First-principles data

* baddeleyite (zirconia), Hf substituting for Zr paired with Hf substituting for Zr: r²SCAN relative energy of the most stable configuration found at 4.56 Å separation (q = 0, closest pair set to zero) 0.00 eV
* 4H-silicon carbide, N substituting for C paired with S substituting for C: r²SCAN relative energy of the most stable configuration found at 4.35 Å separation (q = +3, closest pair set to zero) -0.30 eV, relative energy of the most stable configuration found at 4.36 Å separation (q = +3, closest pair set to zero) -0.29 eV